Computed values

compound	space group	case	theory	remark	energy relative to the I-42m order [meV/atom]
AgCuAl2Se4	Amm2	-	PET-OMAD-S (machine-learned potential)	-	8.551
SnHg₃S₄	Pmm2	-	r2SCAN meta-GGA	doubtful: it includes the strain energy of another functional's geometry	2.421
Cu₂ZnGaTe₄	Aem2	-	HSE06 hybrid DFT	doubtful: it includes the strain energy of another functional's geometry	9.602
ordered CuGa₀.₅Al₀.₅S₂	C2	-	WC	doubtful: it includes the strain energy of another functional's geometry	-8.374
Cu₂MgCl₄	Aem2	-	PET-OMat-S+D3(BJ) (machine-learned potential)	-	18.72
CdHg3S4	Amm2	-	DFT (PBEsol)	-	-0.485
Cu2ZnSiTe4	Aem2	-	DFT-LDA	doubtful: it includes the strain energy of another functional's geometry	3.068
BeZnPb₂As₄	P1	-	DFT (PBEsol)	-	13.17
FrRb₂TaTe₄	P4̄2m	P222 order with 67% unlike pairs	HSE06 hybrid DFT	-	6.330
Cd4AsSe2I	C2	-	r2SCAN meta-GGA	-	-4.102
Ga₄GeSb₂Te	Fmm2	Fmm2 order	DFT (PBEsol)	-	9.648
Cu₂BiScSe₄	Amm2	-	PET-OMat-S+D3(BJ) (machine-learned potential)	-	-18.85
ordered Mg₀.₂₅Hg₀.₇₅Se	Amm2	-	ωB97X	doubtful: it includes the strain energy of another functional's geometry	1.517
Ag₂CuSbSe₄	Pmm2	-	MS-PBEl	doubtful: it includes the strain energy of another functional's geometry	67.34
ordered CuIn₀.₅Ga₀.₅Te₂	Amm2	-	DFT (PBEsol)	-	7.243
ordered CuIn₀.₅Al₀.₅Se₂	Aem2	-	DFT (PBEsol)	-	29.47
Ag₂Li₂TiS₄	Cm	-	r2SCAN meta-GGA	doubtful: it includes the strain energy of another functional's geometry	-18.46
ZnIn₂SnP₄	Amm2	-	HSE06 hybrid DFT	-	29.20
copper zinc germanium sulfide	P1	-	PET-MAD-S 1.6 (machine-learned potential)	-	6.121
K₂HgSiTe₄	P4/nbm	P-42m order with 100% unlike pairs	DFT-LDA	doubtful: it includes the strain energy of another functional's geometry	12.50
Ga₂AlTe₄	P1	-	r2SCAN meta-GGA	doubtful: it includes the strain energy of another functional's geometry	10.02
Li₃AgI₄	Pmm2	-	r2SCAN meta-GGA	-	0.195
Be₂CuScTe₄	Aem2	-	r2SCAN meta-GGA	-	-1.080
Cu₃AsS₄	Pmm2	-	DFT-LDA	doubtful: it includes the strain energy of another functional's geometry	75.18